DFT results

- Sn$_4$Rh$_4$Ba$_3$ (space group I$\bar{4}$3m, cubic), 119Sn Mössbauer spectroscopy: r2SCAN chemical isomer shift of tin relative to SnO$_2$ or CaSnO$_3$ 1.92 mm/s, Sn Mössbauer ΔE$_Q$ 1.14 mm/s, electric field gradient V$_{zz}$ at Sn -13.8 ×10²¹ V/m², η$_Q$(Sn) 0.00
- Y$_5$SbS$_5$ (space group C2/m, monoclinic): r²SCAN+rVV10 single-crystal elastic constant C46 -1.6 GPa
- FeV2O6 (space group C2/m): r²SCAN+U b-axis hole mass m$_h$,b 10 m_0
- Cu$_2$LaSbAs (space group P4/nmm, tetragonal): r2SCAN Sb 5s orbital occupancy per atom 1.6, centroid of the occupied Sb 5s PDOS (E$_F$ = 0) -10.36 eV, Sb 5p orbital occupancy per atom 4.0, centroid of the occupied Sb 5p PDOS (E$_F$ = 0) -3.63 eV, As 4s orbital occupancy per atom 1.7, centroid of the occupied As 4s PDOS (E$_F$ = 0) -11.35 eV